DFT results

* Co3Ge (space group Fm-3m): HSE03 density of states within about 0.2 eV of the Fermi energy 0.421 states/eV per atom, spin polarisation in the vicinity of the Fermi level -38.77 %, largest single-site spin moment (m_max) 1.942 Bohr magnetons
* Pt4CaSrSb4 (space group P4mm), (001) biaxial strain, ε_∥ = +4.5%, ε_⊥ = 0: OFR2 (remark: doubtful) density of states within about 0.2 eV of the Fermi energy 0.529 states/eV per atom, strain energy E_s 50.91 meV/atom
* Mn2TiSe6 (space group P-3m1): PBEsol+SOC density of states within about 0.2 eV of the Fermi energy 0.478 states/eV per atom, largest single-site spin moment (m_max) 2.969 Bohr magnetons, maximum absolute local orbital moment 0.032 Bohr magnetons
* AuNi6Pt (space group P4/mmm): PBEsol density of states within about 0.2 eV of the Fermi energy 1.596 states/eV per atom, spin polarisation in the vicinity of the Fermi level -72.33 %, largest single-site spin moment (m_max) 0.618 Bohr magnetons, E_MCA (positive: easy axis, negative: easy plane) -0.078 meV/atom, magnetocrystalline anisotropy constant K (K > 0 for an easy axis) -1.053 MJ/m³, orbital moment m_orb of the most strongly magnetic element 0.020 Bohr magnetons